Calculated properties

crystal & system & method & remark & result \\
\hline
formation of [MnCl₃(H₂O)₂]⁻ from [MnCl₂(H₂O)₄] and Cl⁻ in aqueous solution with release of 2 H₂O & - & ωB97M-V/SMD//B3LYP-D4 with no outer waters & this method missed its lab check; the method's mean absolute error on like measurements is 8.1 log units & log10 of the binding constant at 25 °C 6.4; standard Gibbs energy of reaction at 25 °C -36.7 kJ/mol \\
the aqueous equilibrium [Bi(H2O)8]³⁺ + C2H2N3⁻ ⇌ [Bi(C2H3N3)(OH)(H2O)4]²⁺ + 3 H2O & ligand, in any protonation state: 1,2,4-triazole & LC-ωPBE-D3(BJ)/SMD//B3LYP-D4 with no outer waters & the same calculation in ωB97M-V/SMD missed its lab check; the method's mean absolute error on like measurements is 8.8 log units & log10 of the binding constant at 25 °C 18.8 \\
conversion of [Pb(H₂O)₆]²⁺ to dissolved [Pb(C₄H₄O₆)(H₂O)] in water with uptake of one C₄H₄O₆²⁻ and loss of 5 H₂O & ligand, in any protonation state: L-tartrate & PBE0-D3(BJ)/SMD//B3LYP-D4 with no outer waters & the same calculation in ωB97M-V/SMD missed its lab check; the method's mean absolute error on like measurements is 8.8 log units & log10 of the binding constant at 25 °C 12.1 \\
aqueous-phase ligand exchange [Co(H₂O)₆]²⁺ + H₂PO₄⁻ → [Co(H₂PO₄)(H₂O)₅]⁺ + H₂O & ligand, in any protonation state: phosphate & LC-ωPBE-D3(BJ)/SMD//B3LYP-D4 with no outer waters & the same calculation in ωB97M-V/SMD missed its lab check; the method's mean absolute error on like measurements is 8.8 log units & log10 of the binding constant at 25 °C 5.0 \\